First-principles data

compound  space group  case  method  remark  result
intermetallic Mg3Y3Ir2Al  P31m  Co_Ir, 1/6 substitution  DFT (r2SCAN)  -  electronic DOS in a window of about ±0.4 eV centered on the Fermi energy 0.613 states/eV per atom
CdZn2S2Te  P3m1  neutral v_Te, pure-element reservoirs, 24-atom supercell  PET-MAD-S 1.6+D3(BJ) (machine-learned potential)  -  formation energy E_f 3.39 eV
In2GaN3 (indium gallium nitride)  Cc  -  hybrid DFT (HSE06)  -  computed largest energy gap near the Fermi level 1.366 eV; computed energy separation between the highest filled and lowest empty states 1.366 eV
intermetallic LaY2In9  P4/mmm  Zr_Y, 1/4 substitution  hybrid DFT (HSE06)  -  energy of substitution 0.98 eV
Zr3C2O  C2/m  F_O, 1/6 substitution  HSEsol  -  electronic DOS in a window of about ±0.4 eV centered on the Fermi energy 0.215 states/eV per atom
intermetallic Pd15CuIn4  P4/mmm  -  SG4  -  electronic DOS in a window of about ±0.4 eV centered on the Fermi energy 0.825 states/eV per atom
RbMgSb  P4/nmm  (100) surface, 21.8 Å film  HSEsol+SOC  doubtful: it includes the strain energy of another functional's geometry  surface energy γ 0.44 J m-2
Ba2IrO4 (barium iridium oxide)  I4/mmm  (001)-oriented surface, 19.8 Å thin film  r2SCAN+rVV10  -  vacuum work function 2.21 eV
Mg2Au2Ag  P4/mbm  neutral Mg-on-Ag antisite, 30-atom cell  DFT (r2SCAN)  -  mean radial shift ⟨Δr⟩ of the defect's first neighbours (negative if inward) 0.056 Å; greatest distance moved by any host atom 0.155 Å
LuH2O2Cl  P21/m  neutral O vacancy (site 1 of 2), 24-atom cell, from the pure elements  r2SCAN+D3(BJ)-ATM  doubtful: it includes the strain energy of another functional's geometry  formation energy E_f 4.52 eV
intermetallic TiAuAl  I4mm  (110)-oriented surface, 6.2 Å thin film  DFT (r2SCAN)  -  vacuum work function 4.36 eV
La2Y3ScTe6  P-1  neutral La vacancy, 36-atom cell  DFT (r2SCAN)  -  electronic DOS in a window of about ±0.4 eV centered on the Fermi energy 0.638 states/eV per atom